compound  method  remark  bond dissociation energy at 0 K [eV]
gas-phase dissociation GaMe2(CH2tBu) → GaMe2 + CH2tBu  PBE0-D3(BJ)//ωB97X-D3(BJ)  not checked against measurements  2.99
gas-phase dissociation SiHEt3 → SiEt3 + H  PBE0-D3(BJ)//ωB97X-D3(BJ)  not checked against measurements  3.79